DFT results

formula & space group & case & method & remark & result & expt. \\
\hline
In2Al3PAs4 & Imm2 & +2% biaxial strain in the (001) plane & PBEsol & - & unit cell dimension a 4.177 Å; lattice parameter b 4.188 Å; c-axis lattice parameter 28.30 Å; ρ 4.301 g cm⁻³; mean distance to the closest neighbouring atom 2.492 Å; minimum first-shell coordination distance d_min of Al 2.423 Å & - \\
Hf₂IrGe₂ & P4/mbm, #127 & on the lattice of Ta2IrGe2 & BEEF-vdW & - & electronic density of states near the Fermi level (within about 0.2 eV) 0.455 states/eV per atom & - \\
TiCr2RuC2 & P63/mmc & - & HSEsol & - & calculated bandgap energy 0.00 eV & - \\
ZnGeO₃ & R32, #155 & on the lattice of NiGeO3 & r²SCAN & - & mean distance to the closest neighbouring atom 1.905 Å; avg. NN distance at the Zn site (6 neighbors) 2.091 Å & - \\
IrPd3 & Pm-3m & on the lattice of IrRh3 & SOGGA & - & calculated bandgap energy 0.00 eV & - \\
TiWGe & P4/nmm, #129 & - & PET-OMat-S (machine-learned potential) & without LO-TO splitting & highest Γ-point phonon frequency 271 cm^-1 & - \\
wurtzstannite Cu₂ZnSnSe₄ & - & - & BEEF-vdW & - & calculated bandgap energy 0.00 eV & Cu2ZnSnSe4 (kesterite, I-4): band gap = 1.05 eV (direct, at zone centre, diffuse reflectance and transmission) \\
Rb₄AuH₃ & Fmmm, #69 & - & SevenNet-0 (machine-learned potential) & - & ΔEf -0.15 eV/atom & - \\